First-principles data

| compound | space group | functional | directionally averaged hole effective mass (harmonic mean) [m_e] | Voigt–Reuss–Hill shear modulus [GPa] | Young's modulus E in the Hill approximation [GPa] | elastic tensor component C11 [GPa] | elastic tensor component C12 [GPa] |
|---|---|---|---|---|---|---|---|
| CuHfNS | R-3m | PBEsol | 0.808 | 61.33 | 162.8 | 243.8 | 148.5 |